According to HSE06 ΔSCF on r²SCAN+rVV10 geometries, a surface Hf atom (bonded to 4 O and 2 F, and to N of the adsorbate; 1.1 Å below the adsorbate-free surface's top heavy atom) beside intact adsorbed N2 on (001) facet of monoclinic-phase HfO2, fluorinated to 7.6 bridging F per nm² (θ = 0.95 nm⁻²) (remark: its lab check passed, but had no case like this; one of several forms of this termination; the surface is metastable, as it has a lower form; its calibration, in a metal, may not carry over; less sure for a transition metal in a compound) has a binding energy Eb of the hafnium 4f7/2 level with respect to the vacuum level of the surface without adsorbates (calibrated to one measured line) of 22.81 eV.